| compound | symmetry | case | theory | remark | result |
|---|---|---|---|---|---|
| Ge(OMe)4 adsorbed on α-cristobalite SiO2(101) with 4.9 single silanols per nm² | - | coverage 0.61 × 10¹⁴ cm⁻², molecular state | RPBE-D3//r2SCAN+rVV10 | the same calculation in r2SCAN+rVV10 missed its lab check | adsorption energy (negative if bound) -0.94 eV |
| adsorbed SiI3 on Cu(111) | - | - | rev-vdW-DF2 | some starts fell apart, so it may be short-lived | shortest bond from adsorbate I to surface Cu 2.83 Å; shortest bond from adsorbate Si to surface Cu 2.41 Å; I-Si bond length within the adsorbate 2.66 Å |
| zincite (ZnO) | - | V_Zn-Sn_Zn associate, charge +1, spin 1/2, about C1 symmetry, nucleus: O with 4 Zn at 1.95 to 1.99 Å, 3.02 Å from the atom with the most spin | DD-PBE0 on HSE06 geometries | - | isotropic ¹⁷O hyperfine coupling a -3.91 MHz; axial ¹⁷O hyperfine coupling b (A∥ = a + 2b) -6.21 MHz; quadrupole coupling eQVzz/h of ¹⁷O -0.64 MHz; net spin on the atom (in its Voronoi cell) 0.034 electrons |
| C | Fd-3m | point defect Sb_C, zero net charge, N↑ − N↓ = 1 | r2SCAN + T-matrix and Boltzmann transport | this method missed its lab check; leaves out scattering by the defect's spin or reorientation; rough, as its electronic state depends on the k-points; the force constants are rough; sensitive to a small gap between the defect's levels | threshold defect concentration (lowering the lattice thermal conductivity at 300 K by 10%) 9.2e+17 cm⁻³; threshold defect concentration (lowering the lattice thermal conductivity at 300 K by 50%) 1.4e+19 cm⁻³ |
| SF6 adsorbed on bare NiSi(010), in the setting Pnma, whose b is the shortest axis | - | coverage 0.89 per nm², intact | r2SCAN+rVV10 | the thin slab distorts; the surface is metastable, as it has a lower form; at best metastable, as a reacted form is lower in r2SCAN+rVV10 | deformation energy of the surface 0.00 eV; deformation energy of the adsorbate 0.00 eV; interaction energy of the deformed adsorbate and surface -0.26 eV; nonlocal dispersion term of the adsorption energy -0.20 eV |
| reaction TiCpCl3* + H* → TiCl3* + CpH* on Si-terminated C49-TiSi2(021) (axes a < c < b) | - | - | harmonic transition-state theory on rev-vdW-DF2 | this method missed its lab check on barriers; the surface itself rearranges; only an estimate, as no saddle converged | log10 of the backward rate constant in s⁻¹ (300 °C, per site at unit coverages) -0.1 |
| H-terminated Si0.5Ge0.5(100)-(2×1) with one H per dimer atom | - | reaction Si-H* + AlMe2(OiPr) → Si-AlMe(OiPr)* + CH4 (ligand exchange on a hydrogen-ended surface), A = 1.22 nm² per surface cell | HSE06-D3(BJ)//r2SCAN+rVV10 | not checked against measurements; one random arrangement of the alloy | adsorption energy before reaction (negative if bound) -0.71 eV; reaction energy (from the separated reactants to the separated products) -0.99 eV; reaction energy (from the separated reactants to the adsorbed products, before desorption) -1.22 eV; desorption energy of the gaseous product 0.23 eV |
| stack of 3 H-MoTe2 monolayers arranged as AbA CaC AbA | - | anion positions in capital letters, lowest atomic plane first | DFT-LDA | not checked against measurements | mean electrostatic potential at layer 2's atoms minus layer 1's (from the bottom) 75.1 mV; mean electrostatic potential at layer 3's atoms minus layer 2's (from the bottom) -75.1 mV |